Computed values

TaGeSi (Fdd2) by DFT (r2SCAN) → ΔH_f -0.26 eV atom⁻¹
NiAs-type NbS (P63/mmc) by DFT (PBEsol) → electronic DOS in a window of about ±0.2 eV centered on the Fermi energy 0.652 states/eV per atom, Fermi velocity averaged over the Fermi surface 5.221 10⁵ m/s